{"formula": "α-cristobalite SiO2(101) surface with 4.9 single silanol groups per nm²", "case": "band of the O-H stretch of weakly hydrogen-bonded OH bonded to Si (the 3rd highest in wavenumber of 3 such; one mode per cell) at the reacting site after the step Hf-O-H* + HfCl4 → Hf-O-HfCl3* + HCl (earlier: HfCl4 binds at O-H and loses Cl as HCl, then H2O replaces the grafted group's Cl with OH, releasing HCl (three times)), cell area 1.6 nm²", "xc": "rev-vdW-DF2", "remark": "the product may have lower forms", "⟨d⟩ of the stretching bonds [Å]": 0.982}
{"formula": "amorphous oxide with a metal composition of In:Ga:Zn = 1:4:1", "case": "O atom (bonded to 2 Ga and 2 Zn at 1.87 to 2.50 Å), pristine, quenched model 7", "xc": "LAK on r2SCAN geometries", "remark": "such values missed their lab check; a learned potential made the glass", "¹⁷O quadrupolar coupling constant C_Q [MHz]": 4.21}
{"formula": "amorphous oxide with a metal composition of In:Ga:Zn = 1:2:1", "case": "In atom (bonded to 5 O; 2.00 Å from the defect) at an O vacancy (charge +2; the missing O was bonded to 1 In and 2 Zn; nearest metals Zn at 2.0 Å, In at 2.0 Å, Zn at 2.1 Å, Ga at 3.5 Å and In at 3.7 Å)", "xc": "r²SCAN", "remark": "not checked against measurements; a learned potential made the glass; includes a lasting rearrangement of the glass; without the cell's charged background, about 0.2 eV higher per unit of positive charge; with the core hole its sign may differ", "initial-state In 1s core-level binding energy shift relative to the In average in the defect-free film [eV]": 0.53, "ΔE_B(In 1s, initial state) with respect to the same site in the defect-free cell [eV]": 0.22}
{"formula": "water-phase oxidation of Si-Si in the silicon model cluster SiF3-SiH3 by H2O2 with the F⁻ anion", "case": "stepwise oxidation mechanism, with 3 additional explicit waters, etchant as a preformed complex at 1 M", "xc": "PBE0-D3(BJ)/SMD//B3LYP-D4", "remark": "this method missed its lab check; in ωB97M-V/SMD it lies below a neighboring minimum, so is no barrier from that side", "free energy of the second transition state (Si-O bond formation with 2 hydrogen transfers) with respect to the isolated reactants at 25 °C [kJ/mol]": 18.0}
{"formula": "TeZn", "sg": "F-43m, #216", "case": "H at an interstitial site, charge -1, C2v symmetry, local vibrational mode: the 4th highest of 4, mostly of atoms other than the defect's H", "xc": "r²SCAN", "remark": "may lie within the host's longitudinal optical band", "harmonic vibrational wavenumber [cm⁻¹]": 208}
{"formula": "hydrogen interstitial defect in a-In-Si-O, In/Si = 14/1", "case": "152-atom supercell, sample 6, E_F at the CBM, referenced to ½H2", "xc": "HISS", "remark": "a learned potential made the glass; not checked against measurements; the trap may ionise in a larger cell; includes a lasting rearrangement of the glass", "minimum formation energy across sites in the -1 charge state (O–H configuration with two electrons trapped nearby) [eV]": 0.38}
{"formula": "the gas-phase dissociation Ru(PF3)5 → Ru(PF3)4 + PF3", "xc": "r2SCAN-D4//ωB97X-D3(BJ)", "remark": "not checked against measurements", "ΔE_diss(0 K) [eV]": 1.91}
{"formula": "gaseous LaCl3(py)", "case": "name: trichloro(pyridine)lanthanum", "xc": "G0W0@ωB97X-D3(BJ)//ωB97X-D3(BJ)", "remark": "not checked against measurements", "negative of the energy of occupied level 7 relative to vacuum, counted from the highest, degenerate levels grouped [eV]": 14.4, "negative of the energy of occupied level 8 relative to vacuum, counted from the highest, degenerate levels grouped [eV]": 15.2, "negative of the energy of occupied level 9 relative to vacuum, counted from the highest, degenerate levels grouped [eV]": 15.6, "negative of the energy of occupied level 10 relative to vacuum, counted from the highest, degenerate levels grouped [eV]": 16.2, "negative of the energy of occupied level 11 relative to vacuum, counted from the highest, degenerate levels grouped [eV]": 17.4, "negative of the energy of occupied level 12 relative to vacuum, counted from the highest, degenerate levels grouped [eV]": 17.6}
{"formula": "amorphous In-Zn oxide (In:Zn = 1:1)", "case": "O atom (bonded to 1 In and 3 Zn; 3.00 Å from the defect) at interstitial H (charge +1; as a hydroxyl; nearest metals In at 2.6 Å, In at 2.6 Å, In at 2.8 Å, Zn at 2.9 Å and Zn at 3.1 Å)", "xc": "HSE06 on r2SCAN geometries", "remark": "such values missed their lab check; a learned potential made the glass", "¹⁷O quadrupolar coupling constant C_Q [MHz]": -1.68}
{"formula": "S-covered Mo(211) at a coverage of 1.0 S atoms/nm², starting from the clean surface", "case": "removal of one surface atom as Mo(g), 0.97 nm² surface cell", "xc": "rev-vdW-DF2//r2SCAN+rVV10", "remark": "not checked against measurements; an upper bound; its electronic state is in doubt; r2SCAN+rVV10's magnetism here may be an artefact", "lowest-energy removal cost among the sites examined, any ligands taken off the surface [eV]": 7.58}
{"formula": "a shorted capacitor of polar (Pca21) Hf0.5Zr0.5O2 (111) between Ru(0001) electrodes", "case": "6 cation planes thick, ordered alloy, hcp Ru strained to fit the film, abrupt single-domain model, polarization counted from cubic fluorite, with Hf in place of all the outermost cations at its top interface, polarized away from the top interface", "xc": "r2SCAN+rVV10", "remark": "not checked against measurements", "normalized out-of-plane polarization P/P_bulk in the middle of the film [%]": 111}
{"formula": "surface reaction Si3H8* → SiH3SiH2SiH2* + H* on silicon-terminated Mo3Si(110) precovered with 3.0 CO/nm²", "case": "surface cell area 1.35 nm²", "xc": "optB88-vdW//rev-vdW-DF2", "remark": "not checked against measurements; it may split as it lands", "ΔE_r (each adsorbed species calculated separately) [eV]": 0.12}
{"formula": "the reaction CH3OH* → CH3* + OH* on Ru(0001) precovered with 1.9 (Cp) per nm²", "case": "1.59 nm² cell", "xc": "RPBE//rev-vdW-DF2", "remark": "the reactant is unbound in this method, so this means little", "activation energy (E_a) relative to the adsorbed reactant state [eV]": 1.69}
{"formula": "hexagonal GaN", "case": "Ca–Fe defect pair (Ca_{Ga}–Fe_{Ga}), charge +1, spin 5/2, about Cs symmetry, nucleus: Ga with 4 N at 1.91 to 1.96 Å, 3.23 Å from the atom with the most spin, mean of 2 alike", "xc": "DD-PBE0 on HSE06 geometries", "remark": "the ground state is unsure", "⁶⁹Ga nuclear quadrupole coupling eQV_zz/h [MHz]": -15.8, "atomic spin population (Voronoi partitioning) [electrons]": 0.017}
{"formula": "aqueous cleavage of the Ge-Ge bond of Ge(OH)2-Ge on an edge of a ten-atom cage cut from germanium and capped with H, as on a (100) face (a cluster model of germanium) by water", "case": "direct pathway with no adduct intermediate, in pure water, 3 extra water molecules treated explicitly", "xc": "LC-ωPBE-D3(BJ)/SMD//B3LYP-D4", "remark": "this method missed its lab check; no saddle was found, so a constrained structure stands in for it", "Gibbs energy at 25 °C of transition state 1 (Ge–O formation with Ge–Ge scission) with respect to the infinitely separated reactants [kJ/mol]": 153.7}
{"formula": "gas-phase dissociative ionization e⁻ + Fe(chd)(CO)3 → Fe(CO)3⁺ + chd + 2 e⁻", "case": "chd: 1,3-cyclohexadiene", "xc": "ωB97M-V//ωB97X-D3(BJ)", "remark": "not checked against measurements; far from the other functionals", "0 K thermochemical threshold energy [eV]": 8.98}